* orthorhombic RhSi (space group Pnma), Cl diffusing interstitially, at rest Cl takes a site of Si and pushes that atom out: PBEsol on rescaled r2SCAN geometries (remark: not checked against measurements; the small cell strains the saddle, raising its energy; one hop wasn't confirmed by a DFT saddle, so a barrier may be higher) migration barrier for diffusion along [010] (without zero-point energy) 1.05 eV, migration barrier for diffusion along [010] (with zero-point energy from r2SCAN) 1.03 eV